[r²SCAN] rhombohedral MgIn2HfO6 (No. 146), Si_In center (site 1 of 2), 1 in 8: lattice constant a = 5.355 Å, c-axis lattice parameter = 14.38 Å, average distance from the dopant site to its 6 nearest neighbors = 1.867 Å, ΔV/V (per-atom volumes) = -1.466 %
[r2SCAN+SOC] hexagonal IrAl2 (No. 189), (10-10) face, 12.3 Å film (remark: doubtful: it includes the strain energy of another functional's geometry): surface formation energy = 1.98 J/m2
[BEEF-vdW] monoclinic Sn5HgSe6 (No. 12): calculated band gap = 0.00 eV
[HSE06] monoclinic Ga2Al3As5 (No. 8), (010) face, 4.0 Å film: EA = 3.47 eV
[r²SCAN] orthorhombic Ga2Al3As3Sb2 (No. 44), (100) face, 8.3 Å film: EA = 4.03 eV
[MS2] monoclinic GaBAl3N5 (No. 8) (remark: doubtful: it includes the strain energy of another functional's geometry): ΔE_f = -1.04 eV atom⁻¹
[r2SCAN+rVV10] ZrCoNiIn (F-43m): density of states within about 0.4 eV of the Fermi energy = 0.286 states/eV per atom, spin polarization ratio near the Fermi energy = 39.58 %, largest local spin magnetic moment μ_spin = 1.597 μB
[r²SCAN] YInSn (P3m1), (11-20) surface, 6.9 Å film: surface formation energy = 0.74 J/m2